Relaxed structures from a DFT study of the gas-phase reaction Ru(C6H6) + Si(OH)(NH2)3 → RuH(OSi(NH2)3)(C6H6); second reactant: a molecular model of a silanol on nitride, surface modeled: silicon nitride

They can include metastable forms and fragments. Learned potentials proposed many of the starting structures.

A free molecule (6 C, 13 H, 3 N, 1 O, 1 Ru and 1 Si atoms, singlet), relaxed in ωB97X-D3(BJ):
25
pbc="F F F"
Ru 0.027 -0.63 -0.091
C 0.078 -2.661 0.642
H -0.705 -3.181 1.195
C 1.041 -1.874 1.326
H 0.981 -1.79 2.414
C 2.11 -1.216 0.623
H 2.857 -0.635 1.168
C 2.09 -1.213 -0.774
H 2.8 -0.596 -1.329
C 1.061 -1.913 -1.492
H 1.005 -1.832 -2.578
C 0.088 -2.66 -0.787
H -0.706 -3.166 -1.338
H -1.548 -0.653 -0.342
N -0.529 0.954 1.236
H 0.229 1.265 1.832
H -1.345 0.796 1.811
Si -0.804 1.974 -0.239
N -0.203 3.566 -0.068
H 0.635 3.847 -0.549
H -0.755 4.341 0.26
N -2.521 2.11 -0.307
H -3.036 1.25 -0.432
H -2.894 2.822 -0.918
O 0.045 1.1 -1.262
